Within DFT (PBEsol), SiGe in I-4m2 (-2.4% biaxial strain in the (001) plane) is found to have an energy relative to the unstrained cell of 12.35 meV/atom and a mean in-plane stress, positive in tension of -3.928 GPa. Within PET-OMAD-S (machine-learned potential), AlBi2HfTl in P-4m2 is found to have a lowest optical phonon at the zone centre (negative if imaginary) of 34.51 cm⁻¹. Mo2S8TaW in Pmm2 was studied in GFN1-xTB (tight binding), where its volume equals 17.1 Å³/atom. Within DFT (PBEsol), Ba4Ti3O10 in Cmce is found to have a volume of 13.7 Å³/atom. CaCuO2 in P4/mmm was studied in DFT (PBE), where its density of states within about 0.2 eV of the Fermi level equals 0.180 states/eV per atom, its mean Fermi velocity equals 6.542 10⁵ m/s, its shear modulus (Hill average) equals 61.80 GPa, its Young's modulus (Hill average) equals 157.8 GPa, its elastic constant C11 equals 282.7 GPa and its elastic constant C12 equals 146.9 GPa. Within DFT (PBEsol), a sheet of GeS is found to have an electron affinity of 3.33 eV. Within PET-OMat-S (machine-learned potential), AlAs6Ga2In3 in P3m1 is found to have a lowest optical phonon at the zone centre (negative if imaginary) of 30.04 cm⁻¹. Si4TaTi2Zr in Pmm2 was studied in DFT (PBEsol), where its lattice constant a equals 3.643 Å, its lattice constant b equals 7.583 Å, its lattice constant c equals 4.441 Å, its density equals 6.501 g/cm³ and its mean distance to the nearest neighbour equals 2.612 Å. Within revPBE, MoO5Zr in Pm is found to have a hole mass (harmonic mean over directions) of 1.946 m_e. Within DFT (PBEsol), B2FeNi in Amm2 (-1.5% biaxial strain in the (001) plane, other dimensions held) is found to have a mean distance to the nearest neighbour of 1.941 Å, a shortest distance from Fe to its first shell of neighbours of 2.085 Å and a longest distance from Fe to its first shell of neighbours of 2.097 Å. ordered Ge0.3Si0.7 in Imm2 (-1.6% biaxial strain in the (001) plane) was studied in DFT (PBEsol), where its longest distance from Si to its first shell of neighbours equals 2.379 Å and its strain normal to the (001) plane equals 1.252 %. Within DFT (PBE), K3Cl2Br in I4/mmm (+3% uniaxial strain along [110]) is found to have an energy relative to the unstrained cell of 2.546 meV/atom and a uniaxial stress, positive in tension of 0.784 GPa.